Simulation summary

crystal; symmetry; case; functional; remark; result
orthorhombic Lu5Au2Te2; Cmce, no. 64; structure optimized with r2SCAN, axes chosen so that a > c > b; HSE06; without dispersion, so weakly bound layers or chains may lie too far apart; ballistic conductance per unit area across the (111) plane 0.212 ×10¹⁵ S/m²
B-niobium pentoxide; -; interstitial Ru (Ru_{i}); HSE06; "a lower state may be missing; less sure for a partly filled d or f shell; the host's gap is unsure; this method missed its lab check"; "E(4+/5+) - E_VBM 1.50 eV; E_CBM - E(4+/5+) 2.67 eV; E(3+/4+) - E_VBM 1.92 eV; E_CBM - E(3+/4+) 2.25 eV; E(2+/3+) - E_VBM 2.26 eV; E_CBM - E(2+/3+) 1.91 eV"
gas-phase reaction GeMe3(nPr) → GeHMe3 + propene; -; -; transition-state theory on ωB97M-V//PBE0-D3(BJ); not checked against measurements; "log10 of the high-pressure-limit rate constant in s⁻¹ at 200 °C -28.4; log10 of the high-pressure-limit rate constant in s⁻¹ at 300 °C -21.0; log10 of the high-pressure-limit rate constant in s⁻¹ at 400 °C -15.8"
dissociation step Al(CH3CH(CH2)CH3)3I(ad) → Al(CH3CH(CH2)CH3)3(ad) + I(ad) on the Al/Sc-terminated Al3Sc(111) slab; -; -; r2SCAN+rVV10//rev-vdW-DF2; "this method puts whole depositions too far uphill; an adsorbate has partly split"; ΔE of reaction with adsorbates at infinite separation -0.44 eV